crystal & space group & system & functional & result \\
\hline
silver gold bromide Ag3Au2Br8 & #2 & 197Au Mössbauer parameters & r²SCAN+rVV10 & quadrupole splitting (Au) 1.07 mm/s; field gradient Vzz (Au) 10.1 ×10²¹ V/m²; field gradient's asymmetry (Au) 0.05 \\
NaAuGeTe3 & #11 & 197Au Mössbauer parameters & r²SCAN+rVV10 & quadrupole splitting (Au) 2.86 mm/s; field gradient Vzz (Au) 26.7 ×10²¹ V/m²; field gradient's asymmetry (Au) 0.25 \\
intermetallic IrAuSn4 & #123 & 197Au Mössbauer parameters & r2SCAN meta-GGA & quadrupole splitting (Au) -0.24 mm/s; field gradient Vzz (Au) -2.22 ×10²¹ V/m²; field gradient's asymmetry (Au) 0.00 \\
intermetallic SrAu4Zn2 & #139 & 197Au Mössbauer parameters & r2SCAN meta-GGA & quadrupole splitting (Au) 1.58 mm/s; field gradient Vzz (Au) 14.9 ×10²¹ V/m²; field gradient's asymmetry (Au) 0.14 \\
intermetallic FeCo3Ir & #12 & 193Ir Mössbauer parameters & r2SCAN meta-GGA & quadrupole splitting (Ir) 0.20 mm/s; field gradient Vzz (Ir) 1.10 ×10²¹ V/m²; field gradient's asymmetry (Ir) 0.98 \\
rubidium potassium gold oxide Rb2K4AuO & #1 & 197Au Mössbauer parameters & r2SCAN meta-GGA & quadrupole splitting (Au) 0.27 mm/s; field gradient Vzz (Au) 2.38 ×10²¹ V/m²; field gradient's asymmetry (Au) 0.60 \\
AgAuSn & R-3m & 197Au Mössbauer spectrum & r2SCAN meta-GGA & quadrupole splitting (Au) -0.25 mm/s; field gradient Vzz (Au) -2.35 ×10²¹ V/m²; field gradient's asymmetry (Au) 0.00 \\
intermetallic Fe2Pd9Au & #123 & 197Au Mössbauer parameters & r2SCAN meta-GGA & quadrupole splitting (Au) 0.34 mm/s; field gradient Vzz (Au) 3.18 ×10²¹ V/m²; field gradient's asymmetry (Au) 0.00 \\
bismuth gold oxide Bi2AuO5 & #130 & 197Au Mössbauer parameters & r2SCAN meta-GGA & quadrupole splitting (Au) 0.13 mm/s; field gradient Vzz (Au) 1.26 ×10²¹ V/m²; field gradient's asymmetry (Au) 0.00 \\
Sc4Au2In5 & P2/m & 197Au Mössbauer spectrum & r2SCAN meta-GGA & quadrupole splitting (Au) 2.43 mm/s; field gradient Vzz (Au) 20.5 ×10²¹ V/m²; field gradient's asymmetry (Au) 0.86 \\
intermetallic Mg4Pt3Au & #166 & 197Au Mössbauer parameters & r2SCAN meta-GGA & quadrupole splitting (Au) 0.09 mm/s; field gradient Vzz (Au) 0.86 ×10²¹ V/m²; field gradient's asymmetry (Au) 0.00 \\
intermetallic La3Au2Sn4 & #12 & 197Au Mössbauer parameters & r2SCAN meta-GGA & quadrupole splitting (Au) 2.44 mm/s; field gradient Vzz (Au) 22.5 ×10²¹ V/m²; field gradient's asymmetry (Au) 0.36 \\
La7IrPt4 & Cm & 193Ir Mössbauer spectrum & r2SCAN meta-GGA & quadrupole splitting (Ir) -0.35 mm/s; field gradient Vzz (Ir) -2.19 ×10²¹ V/m²; field gradient's asymmetry (Ir) 0.39 \\
intermetallic RhIr2Al8 & #71 & 193Ir Mössbauer parameters & r2SCAN meta-GGA & quadrupole splitting (Ir) -1.91 mm/s; field gradient Vzz (Ir) -11.0 ×10²¹ V/m²; field gradient's asymmetry (Ir) 0.89 \\
intermetallic La8PtAu2 & #12 & 197Au Mössbauer parameters & r2SCAN meta-GGA & quadrupole splitting (Au) 2.53 mm/s; field gradient Vzz (Au) 23.3 ×10²¹ V/m²; field gradient's asymmetry (Au) 0.37 \\
Ca2IrB & R3m & 193Ir Mössbauer spectrum & r²SCAN+rVV10 & quadrupole splitting (Ir) -0.34 mm/s; field gradient Vzz (Ir) -2.23 ×10²¹ V/m²; field gradient's asymmetry (Ir) 0.00 \\